| compound | symmetry | system | theory | remark | result |
|---|---|---|---|---|---|
| monoclinic HfO2 | P21/c | Ca on Hf's site next to Ti on Hf's site | HSE | the host may rearrange around Ca_Hf–Ti_Hf(0); the host may rearrange around Ca_Hf(0) | binding energy (energy released on pairing) for Ca_Hf (q = 0) + Ti_Hf (q = 0) → (Ca_Hf-Ti_Hf) (q = 0) 0.45 eV |
| zircon-type HfSiO4 | - | V_O–V_O | HSE | - | binding energy (energy released on pairing) for V_O (q = -2) + V_O (q = -2) → (V_O-V_O) (q = -4) -0.12 eV |
| β-Ga2O3 | C2/m | Ca on Ga's site next to Zr on Ga's site | PBE0 | - | binding energy (energy released on pairing) for Ca_Ga (q = 0) + Zr_Ga (q = +1) → (Ca_Ga-Zr_Ga) (q = +1) 0.27 eV; binding energy (energy released on pairing) for Ca_Ga (q = -1) + Zr_Ga (q = +1) → (Ca_Ga-Zr_Ga) (q = 0) 0.55 eV |
| bixbyite In2O3 | Ia-3 | Sn_In–Hf_In | HSE | - | binding energy (energy released on pairing) for Hf_In (q = +1) + Sn_In (q = +1) → (Hf_In-Sn_In) (q = +2) -0.32 eV |